Computed values

When N_O-F complex near the a-Al₂O₃/a-InGaZnO₄ interface (at a depth of 6.5 Å in amorphous InGaZnO₄ from interface 1) is calculated with DFT-HSE06 (remark: one site in one model; shallow levels aren't counted; includes a wider rearrangement of the stack; its depth differs with its charge), the lowest-formation-energy charge state with the Fermi level at the valence band edge of amorphous InGaZnO₄ is 4 e and the charge state of lowest formation energy at the conduction band minimum of amorphous InGaZnO₄ is -2 e. We ran DFT-r2SCAN on O vacancy with added H near the amorphous SiO₂/amorphous InGaZnO₄ interface (model 2) (at a depth of 0.4 Å in amorphous SiO₂ from interface 1) (remark: one site in one model; shallow levels aren't counted; the passivant doesn't stay bonded at the defect; includes a wider rearrangement of the stack; its depth differs with its charge) and found that its lowest-formation-energy charge state with the Fermi level at the valence band edge of amorphous InGaZnO₄ is 3 e and its charge state of lowest formation energy at the conduction band minimum of amorphous InGaZnO₄ is 1 e.